Calculated properties

* L21 AlCo2Ta, lithium-for-aluminum substitution, 1 of 8 replaced: r²SCAN+rVV10 DOS within ~0.4 eV of EF 0.272 states/eV per atom, DOS spin polarization near EF 93.95 %, net spin magnetic moment per cell 14 μB, largest on-site spin moment 1.087 μB
* ScPtGe in Pnma: DFT (LDA) DOS within ~0.4 eV of EF 0.446 states/eV per atom
* Pt3Sn2S3Se7 in P3m1, neutral platinum vacancy defect (site 1 of 3), cell size N_atoms = 45: hybrid DFT (HSE06) DOS within ~0.4 eV of EF 0.204 states/eV per atom
* CuZr2Ge4 in Cmcm: HSEsol DOS within ~0.4 eV of EF 0.229 states/eV per atom